Calculated properties

PBEsol + Boltzmann transport with a constant mean free path run on monoclinic tantalum trisulfide, r²SCAN meta-GGA geometry, axes labelled c, a, b from longest to shortest (remark: the same calculation in r2SCAN missed its lab check; without dispersion, so weakly bound layers or chains may lie too far apart; so anisotropic that a polycrystal's value can lie far from the mean; numerically unsure, as it hardly conducts in one direction) finished: Hall carrier density at 295 K from the absolute value of the average Hall coefficient = 0.0900 ×10²² cm⁻³
HSE06 + Boltzmann transport with a constant mean free path run on Pb3Ca5 [#193], r2SCAN-relaxed structure (remark: the same calculation in r2SCAN missed its lab check; so anisotropic that a polycrystal's value can lie far from the mean) finished: Hall carrier density at 295 K from the absolute value of the average Hall coefficient = 0.488 ×10²² cm⁻³, μ_H(295 K) per nm of mean free path = 3.77 cm² V⁻¹ s⁻¹
PBEsol + Boltzmann transport with a constant mean free path run on Tl [P63/mmc], r2SCAN structure (remark: the same calculation in r2SCAN missed its lab check) finished: Hall carrier density at 295 K from the absolute value of the average Hall coefficient = 4.92 ×10²² cm⁻³, μ_H(295 K) per nm of mean free path = 1.13 cm² V⁻¹ s⁻¹
r2SCAN with spin–orbit coupling + Boltzmann transport with a constant mean free path run on Pd3Li2B [#212], r2SCAN-relaxed structure (remark: the same calculation in r2SCAN missed its lab check) finished: Hall carrier density at 295 K from the absolute value of the average Hall coefficient = 0.971 ×10²² cm⁻³, μ_H(295 K) per nm of mean free path = 2.76 cm² V⁻¹ s⁻¹
LAK + Boltzmann transport with a constant mean free path run on NiNbTe5 [#63], r2SCAN-relaxed structure, a < b < c (remark: the same calculation in r2SCAN missed its lab check; without dispersion, so weakly bound layers or chains may lie too far apart; so anisotropic that a polycrystal's value can lie far from the mean) finished: Hall carrier density at 295 K from the absolute value of the average Hall coefficient = 0.674 ×10²² cm⁻³, μ_H(295 K) per nm of mean free path = 2.43 cm² V⁻¹ s⁻¹
r2SCAN + Boltzmann transport with a constant mean free path run on NaGe6As6 [#12], relaxed using the r2SCAN functional, b the shortest axis and a the longest (remark: this method missed its lab check; so anisotropic that a polycrystal's value can lie far from the mean) finished: Hall carrier density at 295 K from the absolute value of the average Hall coefficient = 0.593 ×10²² cm⁻³, μ_H(295 K) per nm of mean free path = 2.84 cm² V⁻¹ s⁻¹
LAK + Boltzmann transport with a constant mean free path run on KZrS2 [R-3m], r2SCAN structure (remark: the same calculation in r2SCAN missed its lab check; the lattice has imaginary phonons at 295 K in one or more functionals; so anisotropic that a polycrystal's value can lie far from the mean) finished: Hall carrier density at 295 K from the absolute value of the average Hall coefficient = 1.71 ×10²² cm⁻³, μ_H(295 K) per nm of mean free path = 1.82 cm² V⁻¹ s⁻¹
r2SCAN + Boltzmann transport with a constant mean free path run on SnPdLu [#189], r2SCAN-relaxed structure (remark: this method missed its lab check; so anisotropic that a polycrystal's value can lie far from the mean) finished: Hall carrier density at 295 K from the absolute value of the average Hall coefficient = 0.712 ×10²² cm⁻³, μ_H(295 K) per nm of mean free path = 4.01 cm² V⁻¹ s⁻¹
HSE06 + Boltzmann transport with a constant mean free path run on Tl-1212 Cu2CaSr2TlO7, r2SCAN-relaxed structure (remark: the same calculation in r2SCAN missed its lab check; so anisotropic that a polycrystal's value can lie far from the mean; numerically unsure, as it hardly conducts in one direction) finished: Hall carrier density at 295 K from the absolute value of the average Hall coefficient = 0.368 ×10²² cm⁻³
HSE06 + Boltzmann transport with a constant mean free path run on CsCl-type MgPd [Pm-3m], r2SCAN structure (remark: the same calculation in r2SCAN missed its lab check; the lattice has imaginary phonons at 295 K in one or more functionals) finished: Hall carrier density at 295 K from the absolute value of the average Hall coefficient = 10.3 ×10²² cm⁻³, μ_H(295 K) per nm of mean free path = 0.746 cm² V⁻¹ s⁻¹
LAK + Boltzmann transport with a constant mean free path run on Pd5InAs [P4/mmm], r2SCAN structure (remark: the same calculation in r2SCAN missed its lab check) finished: Hall carrier density at 295 K from the absolute value of the average Hall coefficient = 4.81 ×10²² cm⁻³, μ_H(295 K) per nm of mean free path = 0.416 cm² V⁻¹ s⁻¹
r2SCAN with spin–orbit coupling + Boltzmann transport with a constant mean free path run on Al2CoY [#63], r2SCAN cell and atomic positions, with b > c > a (remark: the same calculation in r2SCAN missed its lab check) finished: Hall carrier density at 295 K from the absolute value of the average Hall coefficient = 5.65 ×10²² cm⁻³, μ_H(295 K) per nm of mean free path = 0.806 cm² V⁻¹ s⁻¹
PBEsol + Boltzmann transport with a constant mean free path run on Ni2Sc3Si3 [#63], r2SCAN-relaxed structure, a < b < c (remark: the same calculation in r2SCAN missed its lab check) finished: Hall carrier density at 295 K from the absolute value of the average Hall coefficient = 1.77 ×10²² cm⁻³, μ_H(295 K) per nm of mean free path = 1.34 cm² V⁻¹ s⁻¹
PBEsol + Boltzmann transport with a constant mean free path run on Ga2Y [#191], r2SCAN-relaxed structure (remark: the same calculation in r2SCAN missed its lab check; the lattice has imaginary phonons at 295 K in one or more functionals) finished: Hall carrier density at 295 K from the absolute value of the average Hall coefficient = 5.12 ×10²² cm⁻³, μ_H(295 K) per nm of mean free path = 0.826 cm² V⁻¹ s⁻¹
LAK + Boltzmann transport with a constant mean free path run on Ni3Hf2Si4 [#64], r2SCAN cell and atomic positions, with b > c > a (remark: the same calculation in r2SCAN missed its lab check; so anisotropic that a polycrystal's value can lie far from the mean) finished: Hall carrier density at 295 K from the absolute value of the average Hall coefficient = 1.97 ×10²² cm⁻³, μ_H(295 K) per nm of mean free path = 1.54 cm² V⁻¹ s⁻¹
PBEsol + Boltzmann transport with a constant mean free path run on PtTiSi [#62], r²SCAN meta-GGA geometry, axes labelled c, a, b from longest to shortest (remark: the same calculation in r2SCAN missed its lab check) finished: Hall carrier density at 295 K from the absolute value of the average Hall coefficient = 0.155 ×10²² cm⁻³, μ_H(295 K) per nm of mean free path = 4.89 cm² V⁻¹ s⁻¹
PBEsol + Boltzmann transport with a constant mean free path run on TaH2 [Fm-3m], r2SCAN structure (remark: the same calculation in r2SCAN missed its lab check) finished: Hall carrier density at 295 K from the absolute value of the average Hall coefficient = 3.63 ×10²² cm⁻³, μ_H(295 K) per nm of mean free path = 2.38 cm² V⁻¹ s⁻¹
LAK + Boltzmann transport with a constant mean free path run on CuAl2-type NiZr2, r2SCAN-relaxed structure (remark: the same calculation in r2SCAN missed its lab check; the mean Hall coefficient's sign depends on the scattering that is assumed) finished: Hall carrier density at 295 K from the absolute value of the average Hall coefficient = 3.47 ×10²² cm⁻³, μ_H(295 K) per nm of mean free path = 1.13 cm² V⁻¹ s⁻¹
PBEsol + Boltzmann transport with a constant mean free path run on Pb3Sr2 [#127], r2SCAN-relaxed structure (remark: the same calculation in r2SCAN missed its lab check) finished: Hall carrier density at 295 K from the absolute value of the average Hall coefficient = 1.38 ×10²² cm⁻³, μ_H(295 K) per nm of mean free path = 2.08 cm² V⁻¹ s⁻¹
PBEsol + Boltzmann transport with a constant mean free path run on YTe3 [Cmcm], r2SCAN structure, axes a < c < b (remark: the same calculation in r2SCAN missed its lab check; without dispersion, so weakly bound layers or chains may lie too far apart; so anisotropic that a polycrystal's value can lie far from the mean; numerically unsure, as it hardly conducts in one direction) finished: Hall carrier density at 295 K from the absolute value of the average Hall coefficient = 2.05 ×10²² cm⁻³
r2SCAN + Boltzmann transport with a constant mean free path run on beta-SrSi2 [I41/amd], r2SCAN structure (remark: this method missed its lab check; the bands' parts of the mean Hall coefficient nearly cancel, so unequal scattering could change even its sign) finished: Hall carrier density at 295 K from the absolute value of the average Hall coefficient = 7.12 ×10²² cm⁻³, μ_H(295 K) per nm of mean free path = 0.358 cm² V⁻¹ s⁻¹
PBEsol + Boltzmann transport with a constant mean free path run on α-zirconium [#194], r2SCAN-relaxed structure (remark: the same calculation in r2SCAN missed its lab check) finished: Hall carrier density at 295 K from the absolute value of the average Hall coefficient = 3.30 ×10²² cm⁻³, μ_H(295 K) per nm of mean free path = 1.40 cm² V⁻¹ s⁻¹
r2SCAN with spin–orbit coupling + Boltzmann transport with a constant mean free path run on CuZr2Ge4 [#63], r2SCAN cell and atomic positions, with b > a > c (remark: the same calculation in r2SCAN missed its lab check; so anisotropic that a polycrystal's value can lie far from the mean) finished: Hall carrier density at 295 K from the absolute value of the average Hall coefficient = 0.700 ×10²² cm⁻³, μ_H(295 K) per nm of mean free path = 3.81 cm² V⁻¹ s⁻¹
HSE06 + Boltzmann transport with a constant mean free path run on L21 AlScCu2, r2SCAN-relaxed structure (remark: the same calculation in r2SCAN missed its lab check) finished: Hall carrier density at 295 K from the absolute value of the average Hall coefficient = 2.13 ×10²² cm⁻³, μ_H(295 K) per nm of mean free path = 2.20 cm² V⁻¹ s⁻¹
r2SCAN with spin–orbit coupling + Boltzmann transport with a constant mean free path run on Pt2Mo3N [#213], r2SCAN-relaxed structure (remark: the same calculation in r2SCAN missed its lab check) finished: Hall carrier density at 295 K from the absolute value of the average Hall coefficient = 1.31 ×10²² cm⁻³, μ_H(295 K) per nm of mean free path = 0.676 cm² V⁻¹ s⁻¹
HSE06 + Boltzmann transport with a constant mean free path run on BeTa2 [#140], r2SCAN-relaxed structure (remark: the same calculation in r2SCAN missed its lab check) finished: Hall carrier density at 295 K from the absolute value of the average Hall coefficient = 1.74 ×10²² cm⁻³, μ_H(295 K) per nm of mean free path = 2.70 cm² V⁻¹ s⁻¹
LAK + Boltzmann transport with a constant mean free path run on BaAu2In2 [Pnma], r2SCAN structure, axes b < a < c (remark: the same calculation in r2SCAN missed its lab check; so anisotropic that a polycrystal's value can lie far from the mean) finished: Hall carrier density at 295 K from the absolute value of the average Hall coefficient = 1.99 ×10²² cm⁻³, μ_H(295 K) per nm of mean free path = 1.56 cm² V⁻¹ s⁻¹
HSE06 + Boltzmann transport with a constant mean free path run on half-Heusler PtMgSb, r2SCAN-relaxed structure (remark: the same calculation in r2SCAN missed its lab check) finished: Hall carrier density at 295 K from the absolute value of the average Hall coefficient = 2.57 ×10²² cm⁻³, μ_H(295 K) per nm of mean free path = 2.12 cm² V⁻¹ s⁻¹
LAK + Boltzmann transport with a constant mean free path run on rock-salt titanium nitride [#225], r2SCAN-relaxed structure (remark: the same calculation in r2SCAN missed its lab check) finished: Hall carrier density at 295 K from the absolute value of the average Hall coefficient = 7.15 ×10²² cm⁻³, μ_H(295 K) per nm of mean free path = 1.45 cm² V⁻¹ s⁻¹
r2SCAN + Boltzmann transport with a constant mean free path run on Zn5Y [#191], r2SCAN-relaxed structure (remark: this method missed its lab check) finished: Hall carrier density at 295 K from the absolute value of the average Hall coefficient = 3.04 ×10²² cm⁻³, μ_H(295 K) per nm of mean free path = 1.47 cm² V⁻¹ s⁻¹
PBEsol + Boltzmann transport with a constant mean free path run on La2Zn17 [R-3m], r2SCAN structure (remark: the same calculation in r2SCAN missed its lab check) finished: Hall carrier density at 295 K from the absolute value of the average Hall coefficient = 1.74 ×10²² cm⁻³, μ_H(295 K) per nm of mean free path = 1.66 cm² V⁻¹ s⁻¹
r2SCAN + Boltzmann transport with a constant mean free path run on Ba4Bi3 [I-43d], r2SCAN structure (remark: this method missed its lab check; without dispersion, so weakly bound layers or chains may lie too far apart) finished: Hall carrier density at 295 K from the absolute value of the average Hall coefficient = 0.426 ×10²² cm⁻³, μ_H(295 K) per nm of mean free path = 3.27 cm² V⁻¹ s⁻¹